First-principles data

Q: What does PET-OMat-S (machine-learned potential) give for Mo3MnAl2C2 [P3m1]?
A: The softest optical mode frequency at q = 0 (negative if unstable) is 74.43 cm⁻¹.

Task: estimate the hybrid DFT (HSE06) result for Ag$_2$Au$_3$Co$_3$ [Pm].
Answer: total magnetic moment per atom 0.00 μB/atom

Task: estimate the PET-OMat-S (machine-learned potential) result for Zn2Cd3S3Se2 [R3m].
Answer: cell volume per atom 25.1 Å3/atom

Task: estimate the DFT-LDA result for PtSrF$_6$ [Fm-3m] (ε$_{biax}$ = +4.5% in the (001) plane) (remark: doubtful).
Answer: hole effective mass (harmonic mean over directions) 7.569 m₀